Y6PbGeC2 in Fm-3m by hybrid DFT (HSE06) (remark: doubtful: it includes the strain energy of another functional's geometry) -> formation energy -0.70 eV/atom
LaNb2Al4 in I4/mmm, neutral v_La, supercell of 28 atoms by hybrid DFT (HSE06) -> density of states within about 0.4 eV of the Fermi level 0.559 states/eV per atom
Ti2WMoSe8 in Imm2, Pb_Ti, 1 in every 4 substituted by rVV10 -> substitution energy 4.21 eV
Y2Ni2O7 in Fd-3m, N_O (next to 2 Ni), 1 in every 28 substituted by vdW-DF -> net spin moment of the cell 1 μB, largest spin moment on one atom 0.710 μB
BaAlGeF in P4/nmm, (101) surface, 7.7 Å film by hybrid DFT (HSE06) -> ionization potential 2.32 eV
Hf5TaFe4 in P4/mmm, (110) facet, d_slab = 4.4 Å by hybrid DFT (HSE06) -> computed band gap 0.00 eV
Cu3Au-type TiPt3, Sc_Ti, 1 in every 8 substituted by DFT (r2SCAN) -> lattice constant a 3.928 Å, mean distance from the doped site to its 12 nearest neighbours 2.812 Å, change in volume per atom 0.523 %
IrRh4 in I4/m, (110) facet, d_slab = 4.2 Å by DFT (PBEsol) -> work function 4.72 eV
CoNi2Zn in P4/mmm, (110) facet, d_slab = 3.6 Å by optPBE-vdW -> work function 4.81 eV
Sc2Mn2CSi2 in I4/mmm, neutral Sc interstitial, 35-atom cell by r2SCAN+rVV10 (remark: doubtful) -> net spin moment of the cell 9.952 μB
KNaC2 in Pnma, (010) surface, 8.2 Å film by DFT (LDA) -> electron affinity 1.37 eV
MgRu2Ge2 in P4/mbm, Fe_Ru, 1 in every 12 substituted by BEEF-vdW -> density of states within about 0.4 eV of the Fermi level 0.411 states/eV per atom
Hf5Mn4Ga in P4/mmm, (110) facet, d_slab = 6.7 Å by DFT (r2SCAN) -> computed band gap 0.00 eV
TiBi2 in I4/mcm by optB86b-vdW (remark: doubtful: it includes the strain energy of another functional's geometry) -> formation energy -0.19 eV/atom
Hf2Zr4CN5 in Pmmm by DFT (r2SCAN) -> density of states within about 0.4 eV of the Fermi level 0.301 states/eV per atom
CsMo3Te3 in P63/m, (10-10) facet, d_slab = 8.7 Å by rev-vdW-DF2 (remark: doubtful) -> work function 2.94 eV